ScGeNbO₆ [P4₂nm] / DFT-r2SCAN (remark: signs depend on the cell's orientation) / linear electrooptic coefficient r33 (electronic only): 1.06 pm/V / linear electrooptic coefficient r13 (electronic only): 0.36 pm/V / linear electrooptic coefficient r51 (electronic only): 0.33 pm/V
Ga2Te2Se [Cc], holes / HSE06+SOC / largest ratio of power factor to scattering time at room temperature: 4.5 ×10¹⁰ W/(m K² s) / largest ratio of power factor to scattering time at 600 K: 15 ×10¹⁰ W/(m K² s) / largest ratio of power factor to scattering time at 900 K: 25 ×10¹⁰ W/(m K² s)
Mg6PdO8 [Fm-3m] / DFT-r2SCAN / √⟨u²⟩ per Cartesian component for Mg at 0 K: 0.048 Å / √⟨u²⟩ per Cartesian component for Pd at 0 K: 0.028 Å / √⟨u²⟩ per Cartesian component for O at 0 K: 0.051 Å
ordered ZnSnSb₁.₅P₀.₅ [C2] / r²SCAN+SOC (remark: The undoped crystal's own electrons and holes change the coefficient by 10 μV/K or more up to 10¹⁹ per cm³ at 600 K and up to 10¹⁹ at 900 K, and the second set's often at heavier doping and lower temperature too. Those values, of which some even have their sign reversed, hang on the gap, and on giving electrons and holes the same relaxation time. r2SCAN usually makes a gap too narrow. HSE06 gives these bands a gap of 0.55 eV) / undoped σ/τ along the least conducting axis at room temperature: 0.0082 ×10¹⁸ per Ω m s / undoped σ/τ along the least conducting axis at 600 K: 0.23 ×10¹⁸ per Ω m s / undoped σ/τ along the least conducting axis at 900 K: 0.98 ×10¹⁸ per Ω m s